Simulation summary

## orthorhombic Hf-Au compound HfAu (space group Pmma)
PBEsol results
bulk modulus K: 151 GPa

## orthorhombic Al₃Co₃Ru₃ZrHf₂ (space group Imm2)
PBEsol results
bulk modulus K: 201 GPa

## trigonal TaZrSe₂Te₂ (space group P-3m1)
rVV10 results
bulk modulus K: 36 GPa

## Pb3S2Se (space group P21/m)
PBEsol results
remark: doubtful: it relaxed to a cell whose proportions differ from the given one's by over 8%
bulk modulus K: 57 GPa

## hexagonal Au-In-Bi compound AuInBi (space group P6₃mc)
PBEsol results
bulk modulus K: 65 GPa

## ZnTaNbN4 (space group Imma)
PBEsol results
bulk modulus K: 218 GPa

## orthorhombic Zr₄HfCN₄ (space group Imm2)
PBEsol results
bulk modulus K: 265 GPa

## orthorhombic lanthanum lutetium rhodium boride LaLuRh₅B₄ (space group Fmm2)
PBEsol results
bulk modulus K: 198 GPa